- Au3Cu2 (P-3m1, No. 164), ε = +3.6% along [11-20], all other strain components zero: BEEF-vdW density of states within about 0.2 eV of the Fermi level 0.334 states/eV per atom, uniaxial stress, positive in tension 4.081 GPa
- PtAgCuAl (Pmmm), +1.5% shear strain between [010] and [100]: PBEsol density of states within about 0.2 eV of the Fermi level 0.383 states/eV per atom, mean Fermi velocity 6.835 10⁵ m/s, energy relative to the unstrained cell 0.994 meV/atom, shear stress 1.462 GPa
- La3RhTe2 (I4/mmm, No. 139), same cell size and shape as La3RhSe2: r2SCAN density of states within about 0.2 eV of the Fermi level 0.739 states/eV per atom
- Na2IrF6 (P-31m), at 10 GPa: r2SCAN+rVV10 (remark: doubtful: the run may have ended in a false, metastable or unconverged electronic or spin state) density of states within about 0.2 eV of the Fermi level 0.641 states/eV per atom, spin polarisation near the Fermi level -99.65 %, largest spin moment on one atom 0.572 μB
- BaIn4GeSi2 (P4/mmm, No. 123): BEEF-vdW density of states within about 0.2 eV of the Fermi level 0.457 states/eV per atom
- KBiRu2O6 (P4/mmm): LAK density of states within about 0.2 eV of the Fermi level 0.462 states/eV per atom
- VNi (Pm-3m): PBEsol density of states within about 0.2 eV of the Fermi level 1.696 states/eV per atom, mean Fermi velocity 2.627 10⁵ m/s, spin polarisation near the Fermi level 6.54 %, largest spin moment on one atom 0.720 μB
- HfFeIr2 (P4/mmm, No. 123): HSE06 (remark: doubtful: the cell isn't fully relaxed) density of states within about 0.2 eV of the Fermi level 0.323 states/eV per atom, spin polarisation near the Fermi level -76.14 %, shear modulus (Hill average) 29.94 GPa, Young's modulus (Hill average) 86.05 GPa, elastic constant C11 227.3 GPa, elastic constant C12 225.6 GPa
- Hf6Bi2As (P-62m, No. 189): r2SCAN+SOC density of states within about 0.2 eV of the Fermi level 0.685 states/eV per atom
- AgCu3S2 (R-3m, No. 166): LAK density of states within about 0.2 eV of the Fermi level 0.056 states/eV per atom
- Ca4Mn3Zn (Pmm2, No. 25), at 4.5 GPa: BEEF-vdW density of states within about 0.2 eV of the Fermi level 0.923 states/eV per atom, spin polarisation near the Fermi level -43.32 %, largest spin moment on one atom 3.625 μB
- LaRu2Si (Cmcm), at 8 GPa: r2SCAN density of states within about 0.2 eV of the Fermi level 0.547 states/eV per atom
- Ta5WMn4 (P4/mmm, No. 123), at 12 GPa: rMS-RPBEl density of states within about 0.2 eV of the Fermi level 0.486 states/eV per atom
- YAgCuPb (F-43m, No. 216): PBEsol density of states within about 0.2 eV of the Fermi level 0.335 states/eV per atom, mean Fermi velocity 8.482 10⁵ m/s
- NiPdSi2 (P4mm, No. 99): HSE06 density of states within about 0.2 eV of the Fermi level 0.219 states/eV per atom, mean Fermi velocity 7.962 10⁵ m/s
- La6Al2NO (Fm-3m, No. 225): PBEsol (remark: doubtful) density of states within about 0.2 eV of the Fermi level 0.456 states/eV per atom
- SnZrSe2Te2 (Cm, No. 8), (100) biaxial strain, ε = -1.2%: r2SCAN+D3(BJ) density of states within about 0.2 eV of the Fermi level 0.237 states/eV per atom, energy relative to the unstrained cell 2.727 meV/atom, mean in-plane stress, positive in tension -1.250 GPa
- Ti2Ag (Cmmm, No. 65): LDA density of states within about 0.2 eV of the Fermi level 1.815 states/eV per atom, largest spin moment on one atom 0.000 μB
- V4Os3Co (P4/mmm, No. 123): r2SCAN density of states within about 0.2 eV of the Fermi level 0.739 states/eV per atom, spin polarisation near the Fermi level 60.19 %, largest spin moment on one atom 1.453 μB
- BaCu2O3 (Cmmm, No. 65), (001) biaxial strain, ε = -0.5%: r2SCAN density of states within about 0.2 eV of the Fermi level 0.291 states/eV per atom, energy relative to the unstrained cell 0.826 meV/atom, mean in-plane stress, positive in tension -1.625 GPa
- HfV2Se6 (C2/m): rev-vdW-DF2 density of states within about 0.2 eV of the Fermi level 0.475 states/eV per atom, spin polarisation near the Fermi level 34.47 %, largest spin moment on one atom 0.976 μB
- Ti3PO2 (P-3m1, No. 164): OFR2 density of states within about 0.2 eV of the Fermi level 0.724 states/eV per atom
- L12 CoPt3, ε_[110] = -0.75%, uniaxial: r2SCAN density of states within about 0.2 eV of the Fermi level 1.347 states/eV per atom, mean Fermi velocity 3.220 10⁵ m/s, spin polarisation near the Fermi level -54.42 %, largest spin moment on one atom 2.250 μB, energy relative to the unstrained cell 0.356 meV/atom, uniaxial stress, positive in tension -1.593 GPa [experiment: unstrained CoPt3 (L1_2 ordered, Pm-3m): ordered moment 1.64 μB (for Co, bulk, chemically ordered, polarized neutron scattering)]
- TaMoCo5Ni (P4/mmm, No. 123): r2SCAN density of states within about 0.2 eV of the Fermi level 0.366 states/eV per atom, spin polarisation near the Fermi level -45.60 %, largest spin moment on one atom 0.594 μB
- LaCuGe (P-6m2, No. 187), +1.5% biaxial strain parallel to (0001), zero out-of-plane strain: PBEsol density of states within about 0.2 eV of the Fermi level 0.644 states/eV per atom, mean Fermi velocity 2.738 10⁵ m/s, energy relative to the unstrained cell 6.184 meV/atom, mean in-plane stress, positive in tension 3.201 GPa
- PbZnBiH (P3m1, No. 156): vdW-DF3-opt2 density of states within about 0.2 eV of the Fermi level 0.102 states/eV per atom
- NiAgAl2 (Fm-3m, No. 225): GAM density of states within about 0.2 eV of the Fermi level 0.238 states/eV per atom, mean Fermi velocity 10.57 10⁵ m/s, shear modulus (Hill average) 49.98 GPa, Young's modulus (Hill average) 132.3 GPa, elastic constant C11 151.0 GPa, elastic constant C12 112.0 GPa
- CaInCl6 (Fm-3m, No. 225): r2SCAN density of states within about 0.2 eV of the Fermi level 1.165 states/eV per atom, shear modulus (Hill average) 8.71 GPa, Young's modulus (Hill average) 23.68 GPa, elastic constant C11 68.36 GPa, elastic constant C12 7.78 GPa, elastic constant C44 2.43 GPa
- Sc3ZnS (Cmcm, No. 63): HSE06 density of states within about 0.2 eV of the Fermi level 0.324 states/eV per atom
- Au2AgSn (R3m): HSE06 density of states within about 0.2 eV of the Fermi level 0.261 states/eV per atom
- Ge6SiC (P3m1, No. 156): HSE06 density of states within about 0.2 eV of the Fermi level 0.045 states/eV per atom
- ZrGa2-type TiAl2: LDA density of states within about 0.2 eV of the Fermi level 0.442 states/eV per atom